Simulation summary

| Crystal | Symmetry | System | Functional | Result |
|---|---|---|---|---|
| cubic perovskite CsPbBr3 | - | shear strain of +1.5% between the [110] and [001] directions | PBEsol | mean distance to the nearest neighbour 3.180 Å; shortest distance from Cs to its first shell of neighbours 4.137 Å; longest distance from Cs to its first shell of neighbours 4.181 Å |
| CuBr | - | sheet, on the lattice of CuI | PBEsol | mean distance to the nearest neighbour 2.407 Å; height between the outermost atoms 3.404 Å; mean distance from the Br site to its 4 nearest neighbours 2.515 Å |
| CoRu3Ni2Si3 | P3m1, trigonal | keeping the CoPt3Ni2Si3 lattice | PBE | mean distance to the nearest neighbour 2.401 Å; mean distance from the Ru site to its 7 nearest neighbours 2.514 Å |
| SnSi3 | R3m, rhombohedral | [0001] axis strained by +3%, remaining dimensions unchanged | PBEsol | mean distance to the nearest neighbour 2.440 Å; shortest distance from Si to its first shell of neighbours 2.383 Å; longest distance from Si to its first shell of neighbours 2.652 Å |
| CdSiSb2 | P3m1, trigonal | keeping the CdSiBi2 lattice | LDA | mean distance to the nearest neighbour 2.684 Å; mean distance from the Sb site to its 4 nearest neighbours 2.769 Å |
| Fe2Co2N | P4/mmm, tetragonal | +1.6% biaxial (001) strain at constant perpendicular cell length | PBE | mean distance to the nearest neighbour 2.039 Å; shortest distance from N to its first shell of neighbours 1.842 Å; longest distance from N to its first shell of neighbours 1.923 Å |
| HfPtSe10 | - | 2D form | LDA | mean distance to the nearest neighbour 2.525 Å; height between the outermost atoms 4.291 Å; lattice constant a 3.511 Å; lattice constant b 14.44 Å; mean distance from the Pt site to its 8 nearest neighbours 2.768 Å |
| TiZrSnSe6 | - | 2D form | PBEsol | mean distance to the nearest neighbour 2.590 Å; height between the outermost atoms 3.139 Å; lattice constant a 6.400 Å; mean distance from the Ti site to its 6 nearest neighbours 2.561 Å |
| Fe5PtNi4 | P4/mmm, tetragonal | shear strain of +5.4% between the [100] and [001] directions | PBEsol | mean distance to the nearest neighbour 2.446 Å; shortest distance from Fe to its first shell of neighbours 2.434 Å; longest distance from Fe to its first shell of neighbours 2.707 Å |
| Fe6GeAs | R-3m, rhombohedral | keeping the Ru6GeAs lattice | PBEsol | mean distance to the nearest neighbour 2.598 Å; mean distance from the Fe site to its first shell of neighbours 2.751 Å |
| In4CN3 | Pm-3m, cubic | keeping the Zr4CN3 lattice | PBEsol | mean distance to the nearest neighbour 2.292 Å; mean distance from the In site to its 6 nearest neighbours 2.292 Å |
| Sb2Te3 | - | sheet, -0.5% biaxial strain in its plane | LDA | mean distance to the nearest neighbour 2.993 Å; height between the outermost atoms 7.357 Å; shortest distance from Te to its first shell of neighbours 2.962 Å; longest distance from Te to its first shell of neighbours 3.119 Å |